Computed values

Q: What does vdW-DF-cx give for the (110) surface of AuAgCuIn3 (C2/m) (4.7 Å film)?
A: The work function Φ is 4.14 eV.

Task: estimate the PBEsol result for a (101)-oriented SrRh$_2$Sn$_2$ surface (I4/mmm, tetragonal) (8.2 Å thick).
Answer: work function Φ 4.00 eV

Q: What does r2SCAN give for a (110)-oriented Ca$_4$In$_2$O surface (I4$_1$/amd, tetragonal) (8.6 Å thick)?
A: The work function Φ is 2.83 eV.

Q: What does mBEEF give for the (10-10) surface of RhPdAs (P-62m) (16.7 Å film)?
A: The work function Φ is 4.67 eV.

Q: What does BEEF-vdW give for a (010)-oriented VMoAs$_4$ surface (Cm, monoclinic) (8.2 Å thick)?
A: The work function Φ is 4.82 eV.

Q: What does HSE03 give for a (001)-oriented YIrGa surface (Pnma, orthorhombic) (11.5 Å thick)?
A: The work function Φ is 2.96 eV.

Q: What does HSE06 give for a (010) film of AgIn5 (about 13 Å thick, with Cd for the outermost In)?
A: The work function Φ is 4.01 eV.

Q: What does r2SCAN give for a (100)-cut slab of BaPtAuBi$_2$ (approximately 10 Å thick, indexed in the ordered unit cell, with P on the outermost Bi sites)?
A: The work function Φ is 3.67 eV.

Q: What does r²SCAN+rVV10 give for a (11$\bar{2}$0)-oriented Sr$_2$NiCu surface (R3m, rhombohedral) (6.2 Å thick)?
A: The work function Φ is 3.01 eV.

Task: estimate the HSE03 result for a (100)-oriented TaW$_6$ surface (I4/mmm, tetragonal) (7.9 Å thick).
Answer: work function Φ 4.14 eV

Task: estimate the HSE03 result for a (100)-oriented La$_2$NiGaSi$_2$ surface (Imm2, orthorhombic) (8.3 Å thick).
Answer: work function Φ 3.26 eV

Task: estimate the r2SCAN result for a (100)-cut slab of Ba$_6$CaMg (~10 Å thick ({110} of the parent tetragonal lattice), outermost Ca replaced by Li).
Answer: work function Φ 2.38 eV

Q: What does r2SCAN give for a (010)-oriented Ta$_6$W$_5$Mo surface (Immm, orthorhombic) (13.6 Å thick)?
A: The work function Φ is 4.83 eV.

Task: estimate the TM result for the Vac$_{\mathrm{Te}}$ (q = 0) defect (next to 2 V and 1 Zr) in a sheet of Zr$_2$VTe$_6$ (27 atoms per supercell).
Answer: work function Φ 4.78 eV

Q: What does r²SCAN+SOC give for a (110)-oriented CaZrIr$_2$ surface (P4/mmm, tetragonal) (9.1 Å thick)?
A: The work function Φ is 3.75 eV.

Task: estimate the r2SCAN result for a (100)-oriented MnCoSn$_4$ surface (I422, tetragonal) (9.6 Å thick) (remark: doubtful).
Answer: work function Φ 4.27 eV

Q: What does HISS+SOC give for a (100)-oriented La$_2$ScGe$_2$ surface (P4/mbm, tetragonal) (14.9 Å thick) (remark: doubtful: the smearing may have much effect on the result)?
A: The work function Φ is 2.43 eV.

Task: estimate the PBEsol result for the (110) surface of TaPtZn2 (P4mm) (4.0 Å film).
Answer: work function Φ 4.49 eV

Q: What does SG4 give for the (001) surface of Ba2InO4 (I4/mmm) (13.2 Å film)?
A: The work function Φ is 3.94 eV.

Q: What does PBEsol give for a (100)-oriented Y$_3$AsS$_2$ surface (Immm, orthorhombic) (5.9 Å thick)?
A: The work function Φ is 2.96 eV.

Q: What does PBEsol give for a (11$\bar{2}$0)-oriented LaAuAs surface (P3m1, trigonal) (4.4 Å thick)?
A: The work function Φ is 4.09 eV.

Q: What does HSE06 give for the (001) surface of Li4IrO5 (I4/m) (7.8 Å film)?
A: The work function Φ is 5.09 eV.

Task: estimate the HSE06 result for a (010)-oriented Ni$_3$Cu surface (C2/m, monoclinic) (4.9 Å thick) (remark: doubtful).
Answer: work function Φ 4.08 eV

Q: What does vdW-DF3-opt2 give for the (10-10) surface of Y3PdIn2Al3 (P-62m) (12.3 Å film)?
A: The work function Φ is 3.71 eV.

Task: estimate the r²SCAN+D3(BJ)-ATM+SOC result for the (100) surface of ZrTi3V2C6 (C2/m) (13.7 Å film).
Answer: work function Φ 4.24 eV

Task: estimate the r2SCAN result for a (10$\bar{1}$0)-oriented Nb$_2$C surface (P$\bar{3}$m1, trigonal) (8.1 Å thick).
Answer: work function Φ 3.25 eV

Q: What does HSE06 give for a (101)-oriented FeRh$_3$Al$_2$ surface (P4/mmm, tetragonal) (5.6 Å thick)?
A: The work function Φ is 4.14 eV.

Task: estimate the r2SCAN result for a (001)-oriented D0a MoNi$_3$ surface (4.4 Å thick).
Answer: work function Φ 4.98 eV

Task: estimate the PBEsol result for the (010) surface of NbWMo4 (Cmm2) (6.7 Å film).
Answer: work function Φ 4.80 eV

Task: estimate the PBEsol result for a (110)-oriented Sc$_4$PdAg$_3$ surface (P4/mmm, tetragonal) (11.8 Å thick).
Answer: work function Φ 3.60 eV

Task: estimate the WC result for a (001)-oriented Ca$_4$Mg surface (P$\bar{4}$2$_1$c, tetragonal) (11.5 Å thick) (remark: doubtful: the k-mesh, or the interpolation on it, may be too coarse).
Answer: work function Φ 1.61 eV

Task: estimate the optB88-vdW result for the (010) surface of NbPdSi (Pnma) (7.5 Å film).
Answer: work function Φ 4.60 eV